amorphous 66.7SiO2-22La2O3-11.3B2O3 (mol%) by r2SCAN with HSE06's shift (remark: a learned potential made the glass) → n(633 nm) 1.703